RbBrF2 in P63/mmc
functional: HSE06
V/N: 28 A^3/atom

NiAgCu₂ in P4mm, No. 99
functional: optB86b-vdW
V/N: 13 A^3/atom

SrNiCuZn in R3m
functional: PBEsol+DMFT
maximum PM-phase persistent d-shell moment: 0.060 μB
largest instantaneous d-shell moment m_inst: 0.876 μB
ratio of the quasiparticle effective mass to the band mass: 1.132

Nb₂SeS₃ in Cm, No. 8
functional: PET-MAD-S 1.6 (machine-learned potential)
remark: doubtful: it includes the strain energy of another functional's geometry
enthalpy of mixing ΔH_mix from the R3m end members NbSe₂ and NbS₂: -2.312 meV/atom

CaIr₂SiGe in I4mm, No. 107
functional: r²SCAN
V/N: 17 A^3/atom

ZnIn2S2Se2 in P1
functional: r²SCAN
E_f: -0.8 eV atom⁻¹

CsBeCl₃ in C2/m, No. 12
functional: optPBE-vdW
V/N: 29 A^3/atom

RbInGeBr6 in P312
functional: MS0
CBM effective mass: 0.87 m0